Calculated properties

[DFT (r2SCAN)] monoclinic Ga3Al3PAs5 in Pm, #6, neutral As vacancy defect (site 5 of 5), 24-atom supercell, referenced to the pure elements: formation energy = 3.77 eV
[DD-r2SCANH] Ca5MgS6 in C2/m, neutral O interstitial, 36-atom cell: theoretical widest gap near the Fermi level = 4.349 eV, theoretical gap between filled and empty levels = 4.349 eV
[DFT-LDA] trigonal Ti6Sn2O in P-3m1, #164, neutral interstitial O, 27-atom supercell, referenced to the pure elements (remark: doubtful: it includes the strain energy of another functional's geometry): formation energy = -4.27 eV
[vdW-DF3-opt2] Nb2WS4Se2, sheet: density of states within about 0.4 eV of the Fermi level = 0.631 states/eV per atom
[r2SCAN+D3(BJ)] trigonal TaMoSSe3 in P3m1, #156: lattice constant a = 3.344 Å, lattice constant c = 25.58 Å
[DFT-LDA] rhombohedral Sc4PdNi3(10-10) in R-3m, #166, 5.2-Å-thick slab: density of states within about 0.2 eV of the Fermi level = 0.743 states/eV per atom
[PET-OMat-S (machine-learned potential)] monoclinic CoAu5In4 in Cm, #8: bulk modulus = 80 GPa
[DFT (PBEsol)] tetragonal NbW6Mo in P4/mmm, #123, substitutional Sc on the Nb site, 1-in-4 replacement: density of states within about 0.4 eV of the Fermi level = 0.432 states/eV per atom